Calculated properties

Crystal; System; Functional; Minimum bond length from adsorbed-species silicon to surface cobalt [Å]; Shortest bond between an Si atom of the adsorbate and an Si atom of the surface [Å]; Minimum bond length from adsorbed-species hydrogen to surface cobalt [Å]; Maximum Si-H bond length within the adsorbate [Å]
SiH3 on Cp-covered CoSi(100) (mixed Co/Si termination, initially 1.9 Cp ligands per nm²); in-plane cell area 1.56 nm²; rev-vdW-DF2; 2.27; 2.69; 1.58; 1.75